Simulation summary

Compound & Space group & Case & Theory & Remark & Result & experiment \\
\hline
NbSeS & R3m, no. 160 & 2 + 2 superlattice & vdW-DF3-opt1 & - & density of states N(E) averaged over approximately E_F ± 0.4 eV 0.729 states/eV per atom & - \\
Sr2La2CoRh & C2/m & 2 + 2 superlattice & r2SCAN+rVV10 & - & E_form -0.14 eV/atom & - \\
Y3ZrRh4 & P4/mmm, no. 123 & - & DFT (r2SCAN) & - & a 3.350 Å; unit cell dimension c 13.86 Å; ρ_calc 8.218 g cm⁻³; nearest-neighbor distance averaged over all atoms 2.888 Å; mean bond length at the Rh site for 8-fold coordination 2.936 Å & - \\
KCuC2 & P42/mmc, no. 131 & - & DFT (r2SCAN) & - & strong optical absorption onset E_onset at 10 μm⁻¹ 2.411 eV; optical reflectance for 589 nm light 18.91 %; 589 nm refractive index 2.538; imaginary part of the refractive index at 589 nm 0.050; 193 nm refractive index 1.508; imaginary part of the refractive index at 193 nm 0.500 & - \\
bct elemental tin & I4/mmm, no. 139 & - & DFT (PBEsol) & - & bulk modulus K 55 GPa & bulk modulus = 56.65 GPa (body-centered tetragonal, high-pressure phase, extrapolated to zero pressure, diamond anvil XRD) \\
Zn2VSe4 & I-4, no. 82 & - & optPBE-vdW & - & density of states N(E) averaged over approximately E_F ± 0.4 eV 0.312 states/eV per atom; spin polarization near E_F 95.22 %; largest atomic spin magnetic moment 1.086 μB & - \\
SrCaVO3 & P2/c, no. 13 & 2 + 2 superlattice & PBEsol+DMFT & not the ground state & computed electronic band gap 3.35 eV & - \\
Li2WS3 & R-3c & - & DFT (PBEsol) & - & density of states N(E) averaged over approximately E_F ± 0.4 eV 0.517 states/eV per atom & - \\
LaCuInGa2 & Imm2, no. 44 & - & PET-MAD-S 1.6 (machine-learned potential) & - & average volume per atom 20.6 Å³ per atom & - \\
Co2PtNi3 & P3m1, no. 156 & - & PET-OMat-S (machine-learned potential) & - & average volume per atom 11.9 Å³ per atom & - \\
ZnGa2Se2S2 & P-42m & 2 + 2 superlattice & PET-OMAD-S (machine-learned potential) & - & single-crystal elastic constant C44 37.07 GPa; ν_H 0.256; longitudinal acoustic velocity (polycrystalline average) 4.362 km s⁻¹; transverse wave speed c_T in a polycrystalline solid 2.500 km s⁻¹; θ_D^el 296.0 K & - \\
Hf2Ti2In & Pmmm, no. 47 & 1 + 1 superlattice & DFT (r2SCAN) & - & mean bond length at the Hf site for 12-fold coordination 3.060 Å & - \\
Ag2BrI & - & freestanding sheet, two layers, turned 180°, I over Br & HSE06@PBE & - & computed electronic band gap 2.27 eV & - \\
Gd2BiO2 & I4/mmm & - & SOGGA & - & magnetic moment per atom 2.79 μB/atom & - \\
WMnO4 & Cmcm, no. 63 & - & MACE-MPA-0 (machine-learned potential) & not the ground state & G_VRH 24.05 GPa; Hill-averaged Young's modulus 58.85 GPa; ω_max(Γ) of the simulation cell 895.9 1/cm; ν_H 0.224; longitudinal acoustic velocity (polycrystalline average) 3.568 km s⁻¹; transverse wave speed c_T in a polycrystalline solid 2.129 km s⁻¹ & - \\
NbSe (niobium monoselenide) & P-6m2, no. 187 & - & DFT (PBEsol) & - & computed electronic band gap 0.00 eV & - \\
Sc6SiGeS4 & Pmmm & 1 + 1 superlattice & DFT (PBEsol) & - & density of states N(E) averaged over approximately E_F ± 0.4 eV 0.323 states/eV per atom & - \\
L21 MnCo2Al & - & - & MGGAC & - & computed electronic band gap 0.00 eV & - \\
Sc2ZnSe & Cmcm & - & DFT (r2SCAN) & - & ρ_calc 4.878 g cm⁻³; nearest-neighbor distance averaged over all atoms 2.680 Å; a 3.824 Å; b lattice parameter 21.31 Å; unit cell dimension c 3.915 Å; mean bond length at the Se site for 6-fold coordination 2.749 Å & - \\
CsLuTe2 & R-3m, no. 166 & - & PET-OMat-S+D3(BJ) (machine-learned potential) & - & average volume per atom 37.1 Å³ per atom & - \\
SrO4 (strontium superoxide) & P2/m, no. 10 & - & SCAN+rVV10 & - & density of states N(E) averaged over approximately E_F ± 0.4 eV 1.052 states/eV per atom & - \\
CoPdSi2 & P21, no. 4 & - & DFT (r2SCAN) & - & average volume per atom 12.2 Å³ per atom & - \\
TaCo2Al & Fm-3m, no. 225 & - & DFT (PBEsol) & - & density of states N(E) averaged over approximately E_F ± 0.4 eV 0.529 states/eV per atom; spin polarization near E_F 1.84 %; G_VRH 107.4 GPa; Hill-averaged Young's modulus 276.8 GPa; single-crystal elastic constant C11 321.8 GPa; single-crystal elastic constant C12 166.8 GPa & - \\
Mg2Zn2SSe3 & Cm, no. 8 & - & DFT (PBEsol) & - & hole effective mass m_h* harmonically averaged over directions 0.345 m₀ & - \\
LaFePdSb2 & P4/nmm, no. 129 & - & WC & - & computed electronic band gap 0.00 eV & - \\
Mg2NiAl & P63/mmc, no. 194 & - & PBEsol+DMFT & - & largest persistent d-electron local moment in the paramagnet 0.031 μB; largest instantaneous d-shell magnetic moment 0.900 μB; m*/m_band 1.069 & - \\
L12 TiCo3 & Pm-3m & - & SevenNet-l3i5 (machine-learned potential) & - & E_form -0.31 eV/atom & - \\
SrZn2Bi2 & I4/mmm, no. 139 & - & SG4 & - & density of states N(E) averaged over approximately E_F ± 0.4 eV 0.327 states/eV per atom & - \\
Mg2PdAl & P63/mmc, no. 194 & - & r2SCAN-L & - & density of states N(E) averaged over approximately E_F ± 0.4 eV 0.318 states/eV per atom & - \\
LaYOs4 & Pmma, no. 51 & 2 + 2 superlattice & PET-MAD-S 1.6 (machine-learned potential) & - & E_form -0.17 eV/atom & - \\
Ni4Si & I4/m, no. 87 & - & DFT (r2SCAN) & doubtful: it includes the strain energy of another functional's geometry & E_form -0.30 eV/atom & - \\
HfZrSiGeSe8 & P2, no. 3 & 2 + 2 superlattice & PET-OMAD-S (machine-learned potential) & - & average volume per atom 21.9 Å³ per atom & - \\